Computed values

## InAlAsSb (Pmm2, #25), -2.4% isotropic strain within the (100) plane
PBEsol on HSE06 bands + SOC results
isotropically averaged electron mobility μe at 300 K: 1956 cm²/Vs
mean μe in the strained plane at 300 K: 1927 cm²/Vs
electron mobility perpendicular to the strained plane at 300 K: 2015 cm²/Vs
p-type carrier mobility at 300 K (orientational average): 811.2 cm²/Vs
μp (∥ strained plane, avg., 300 K): 947.9 cm²/Vs
hole mobility μh normal to the plane of strain at 300 K: 537.8 cm²/Vs